DFT-PBEsol gives Ca2Pt4CuGe3 (P-4m2) a DOS near E_F (about ±0.4 eV) of 0.486 states/eV per atom. r2SCAN-L predicts that monoclinic Y₄SiPTe₂ (P2/m, No. 10) has a DOS near E_F (about ±0.4 eV) of 0.291 states/eV per atom. DFT (r2SCAN) predicts that In_{Ga} (11-fold site) in tetragonal YZnGa₅ (P4/mmm, No. 123) (1 out of 20) has a DOS near E_F (about ±0.4 eV) of 0.325 states/eV per atom. DFT (r2SCAN) gives a neutral Sn vacancy in Ca3Sn (P63/mmc) (24-atom cell) a DOS near E_F (about ±0.4 eV) of 0.615 states/eV per atom. DFT-PBEsol predicts that Co_{Si} (site 1 of 3) in orthorhombic Ta₅Si₃ (Fmmm, No. 69) (1 out of 12) has a DOS near E_F (about ±0.4 eV) of 0.425 states/eV per atom. hybrid DFT (HSE06) gives monoclinic Rh₄Co (C2/m, No. 12) a DOS near E_F (about ±0.4 eV) of 0.763 states/eV per atom, a degree of spin polarisation around E_F of 1.71 % and a largest local spin magnetic moment μ_spin of 2.401 μB. DFT (r2SCAN) gives tetragonal MnAgZn (P4/nmm, No. 129) a DOS near E_F (about ±0.4 eV) of 0.572 states/eV per atom. DFT (r2SCAN) gives Zn_{Ir} in tetragonal IrCo₃Ag₃Cu (P4̄m2, No. 115) (1 out of 4) a DOS near E_F (about ±0.4 eV) of 0.640 states/eV per atom, a degree of spin polarisation around E_F of -60.52 %, a total spin magnetic moment of the cell of 25.74 μB and a largest local spin magnetic moment μ_spin of 2.070 μB. hybrid DFT (HSE06) gives MnAl (P4/mmm) a DOS near E_F (about ±0.4 eV) of 0.381 states/eV per atom, a degree of spin polarisation around E_F of -44.03 % and a largest local spin magnetic moment μ_spin of 3.886 μB. As measured, MnAl (τ, P4/mmm) has an ordered moment of 1.94 μB (for Mn). r2SCAN+rVV10 predicts that a neutral Fe vacancy (site 2 of 4) in Ti3Fe8Pt (P3m1) (36-atom cell) (remark: doubtful) has a DOS near E_F (about ±0.4 eV) of 0.731 states/eV per atom, a degree of spin polarisation around E_F of -31.84 %, a total spin magnetic moment of the cell of 46.86 μB and a largest local spin magnetic moment μ_spin of 2.751 μB. r2SCAN+D3(BJ)+SOC predicts that Cu substituting for Au in ZrAu2Ga (Fm-3m) (1 in 16) has a DOS near E_F (about ±0.4 eV) of 0.315 states/eV per atom. hybrid DFT (HSE06) predicts that Ta_{Zr} in tetragonal ZrIr₂In (P4/mmm, No. 123) (1 out of 8) has a DOS near E_F (about ±0.4 eV) of 0.262 states/eV per atom. DFT-PBEsol predicts that TiNbCo16 (C2/m) has a DOS near E_F (about ±0.4 eV) of 1.179 states/eV per atom, a degree of spin polarisation around E_F of -52.46 %, a largest local spin magnetic moment μ_spin of 1.388 μB and a TiCo₈–NbCo₈ mixing energy (I4/mmm endmembers as reference) of 0.439 meV/atom. DFT (LDA) gives Ir_{Pt} in hexagonal Mg₂Sc₃Pt₃ (P6₃/mcm, No. 193) (1 out of 12) a DOS near E_F (about ±0.4 eV) of 0.690 states/eV per atom. r2SCAN+rVV10 predicts that trigonal Pt₂Ni₂Cu₂Al₉ (P3̄m1, No. 164) has a DOS near E_F (about ±0.4 eV) of 0.196 states/eV per atom. HISS gives Si substituting for Al (next to 6 Al, 2 Nb and 4 Ti) in Ti4NbAl5 (Cm) (1 in 15) a DOS near E_F (about ±0.4 eV) of 0.458 states/eV per atom. DFT (r2SCAN) gives Hg_{Zn} in tetragonal Ti₃WZn₂ (P4/mmm, No. 123) (1 out of 8) a DOS near E_F (about ±0.4 eV) of 0.815 states/eV per atom. DFT (LDA) predicts that hexagonal SrMg₃Ag₂ (P6/mmm, No. 191) has a DOS near E_F (about ±0.4 eV) of 0.510 states/eV per atom. BEEF-vdW gives Ni2CuAl (R-3m) a DOS near E_F (about ±0.4 eV) of 1.070 states/eV per atom and a largest local spin magnetic moment μ_spin of 0.000 μB. DFT (LDA) predicts that monoclinic Cu₁₁Ga₃ (Pm, No. 6) has a DOS near E_F (about ±0.4 eV) of 0.292 states/eV per atom. TM predicts that Co substituting for Pt in TaMoRu3Pt3 (P-6m2) (1 in 9) has a DOS near E_F (about ±0.4 eV) of 0.651 states/eV per atom. DFT (r2SCAN) gives Ta_{Zr} (next to 6 Hf and 6 Zr) in hexagonal HfZr₂ (P6̄2m, No. 189) (1 out of 24) a DOS near E_F (about ±0.4 eV) of 1.005 states/eV per atom. r2SCAN+D3(BJ) gives trigonal WVS₃Te (P3m1, No. 156) a DOS near E_F (about ±0.4 eV) of 0.220 states/eV per atom, a degree of spin polarisation around E_F of -5.90 % and a largest local spin magnetic moment μ_spin of 1.205 μB. r2SCAN+rVV10 gives Mn_{Cr} (site 2 of 2) in tetragonal SrYCr₂O₈ (I4̄m2, No. 119) (1 out of 6) a DOS near E_F (about ±0.4 eV) of 0.314 states/eV per atom, a degree of spin polarisation around E_F of 88.61 %, a total spin magnetic moment of the cell of 4 μB and a largest local spin magnetic moment μ_spin of 1.538 μB. optPBE-vdW predicts that Au substituting for Rh (10-fold site) in YRh4Ga6 (P-6m2) (1 in 12) has a DOS near E_F (about ±0.4 eV) of 0.422 states/eV per atom. HSE03 predicts that monoclinic Sn₃Ge₆Si (Cm, No. 8) has a DOS near E_F (about ±0.4 eV) of 0.020 states/eV per atom. DFT (r2SCAN) predicts that tetragonal Zr₂PdNi₃In₂ (P4̄m2, No. 115) has a DOS near E_F (about ±0.4 eV) of 0.673 states/eV per atom. DFT (r2SCAN) predicts that V substituting for Ta in HfTaC2 (R-3m) (1 in 7) has a DOS near E_F (about ±0.4 eV) of 0.293 states/eV per atom. AM05 predicts that As_{Si} (site 1 of 2) in orthorhombic SrCaAuSi₃ (Fmmm, No. 69) (1 out of 12) has a DOS near E_F (about ±0.4 eV) of 0.253 states/eV per atom. hybrid DFT (HSE06) gives orthorhombic Rh₄Cu₂B₃ (Amm2, No. 38) a DOS near E_F (about ±0.4 eV) of 0.221 states/eV per atom. hybrid DFT (HSE06) predicts that a neutral Se vacancy in Ag3SeF2 (Immm) (30-atom cell) has a DOS near E_F (about ±0.4 eV) of 0.152 states/eV per atom. hybrid DFT (HSE06) gives Cd_{In} (11-fold site) in tetragonal CaPtIn₅ (P4/mmm, No. 123) (1 out of 20) a DOS near E_F (about ±0.4 eV) of 0.278 states/eV per atom.